Computed values

Tl₃ZnCl₅ (space group I4/mcm) by r2SCAN+rVV10 shifted to the HSE06 gap => refractive index at 589 nm (across c) 2.13, refractive index at 589 nm (along c) 2.09